Computed values

Al2SeO6 (Pnnm) by r2SCAN => bulk elastic modulus 178 GPa
chalcopyrite CuAlTe2 by HSE06 with spin-orbit coupling => bandgap calculated using HSE06 with SOC 2.05 eV, spin-orbit split-off energy ΔSO (HSE06) 0.703 eV, HSE06 spin-splitting energy ΔE at the VBM 0.000 meV, HSE06 k-linear spin-splitting coefficient at the VBM 0.16 eV Å, Rashba-like share of the spin pattern at the top of the valence band (HSE06 hybrid functional) 0.00 %, fraction of the valence-band-edge spin texture along a single axis (HSE06) 50 %; vs experiment: band gap 2.06 eV
NbVO5 (No. 9) by r2SCAN+U => optical dielectric constant 4.75, wavenumber of the lowest optical phonon at the Γ point 67 cm^-1, ω_max(Γ) with LO–TO splitting 1012 cm^-1
Tb2BeAl2B7 (No. 38) by r2SCAN => mean atomic volume 10.6 Å³ per atom
Ga2AlP3 (No. 186), carriers: holes by PBEsol, with the gap widened to HSE06's => electronic part of the relative permittivity after widening the bandgap to that of HSE06 9.0, static permittivity εs (HSE06-corrected band gap) 11.2
Zr3Nb2WC6 (No. 12) by r2SCAN => mean atomic volume 11.9 Å³ per atom
RaTiS3 (No. 194) by r2SCAN+rVV10 => density 5.18 g cm⁻³, ΔE vs. competing phases 8 meV per atom, cohesive energy (E_coh) 5.12 eV per atom, total DOS at the Fermi energy 0.05 per eV per atom
Li3MgB6C6 (No. 149) by r2SCAN => shear modulus of elasticity 92 GPa, elastic modulus (E) 228 GPa
Y2Zn17 (R-3m), (11-20) surface by r2SCAN => surface energy 1.25 J/m²
Mn2W3O8 (No. 186) by r2SCAN+U => max. atomic moment 4.18 μ_B, saturation magnetization 0.00 T, min(E_non-FM) − EFM -13 meV per magnetic atom
ScTiN2 (No. 141), spin-orbit: if heavy by linear response in r2SCAN => electron-phonon interaction constant λ 0.57
CaDyTiNbO4N2 (No. 7) by r2SCAN with the gap of HSE06, with independent particles => Im(ñ) of the film at 193 nm 1.17, n (film, λ = 193 nm) 2.18
ZnBe2S3 (Imm2) by fully quasi-harmonic phonons in HSE06 (with r2SCAN's k-mesh correction) => HSE06 fully quasi-harmonic mean linear CTE at 300 K 7.0 ppm/K
ordered InSe0.25S0.75 (No. 194) by r2SCAN+rVV10 => net magnetization 0.00 μ_B/atom
VWMo (No. 156) by r2SCAN => formation energy from the elements -0.11 eV per atom
SrPb3Se4 (No. 221) by r2SCAN+rVV10 => mean atomic volume 29.3 Å³ per atom
LiBi2VO6 (No. 146) by r2SCAN, static, by perturbation theory => static powder d_eff 17.30 pm/V, max. static d_eff (all polarizations parallel) 25.55 pm/V
Te3Se (No. 12), (20-3) slab by r2SCAN+rVV10 => surface energy 0.28 J/m²
CsAgCuTaTe4 (Pma2) by HSE06 => lattice thermal conductivity along the most conductive direction at 300 K from the Boltzmann transport equation with HSE06 0.61 W/(m K)
W3C (No. 167), (11-23) slab by r2SCAN => surface energy 3.05 J/m²
Sr3Y2O6 (No. 164) by r2SCAN+rVV10 => density 5.27 g cm⁻³, cohesive energy (E_coh) 6.30 eV per atom
ScSeBr (No. 59), temperature: 300 by Boltzmann equation in r2SCAN+rVV10 => directionally averaged lattice thermal conductivity κL at 300 K from the r2SCAN phonon BTE 4.94 W/(m K), lattice thermal conductivity along the least conductive direction at 300 K (BTE, r2SCAN) 0.72 W/(m K), maximum-to-minimum directional phonon thermal conductivity ratio at 300 K from vdW-corrected r²SCAN 11.5, mode-averaged phonon linewidth normalized by frequency at 300 K in r2SCAN with van der Waals corrections 1.7 %, proportion of κL due to wave-like phonon tunnelling at 300 K (Boltzmann equation, r2SCAN) 2.08 %
KInSb4 (Fdd2) by r2SCAN+rVV10 => theoretical band gap 0.37 eV
FeAl(BO3)2 (R32) by r2SCAN+U => max. atomic moment 4.05 μ_B, saturation magnetization 0.00 T, min(E_non-FM) − EFM -63 meV per magnetic atom
V3BN (No. 63), spin-orbit: if heavy by anisotropic Eliashberg theory in r2SCAN => Tc (anisotropic Eliashberg, r2SCAN, any SOC correction included) 0.8 K
Li6Os8Rh7 (P-3m1) by PBEsol => formation energy from the elements -0.05 eV per atom
ordered Cd0.5Zn0.5O (No. 26), (110) slab by r2SCAN => surface energy 1.00 J/m²
Ta8O (I4/mmm), (001) surface by r2SCAN => surface energy 2.88 J/m²
LiScRhSb (No. 216), (210) slab by PBEsol => surface energy 1.36 J/m²
CuBe (P63/mmc) by r2SCAN => net magnetization 0.00 μ_B/atom
KGeBr3 (No. 161), temperature: 300 by Boltzmann equation in PET-MAD, on a structure that the potential relaxed and DFT didn't => avg. phonon linewidth/frequency (300 K, BTE, ML potential) 14.70 %
SrSiTeO6 (No. 149) by r2SCAN => mean atomic volume 12.8 Å³ per atom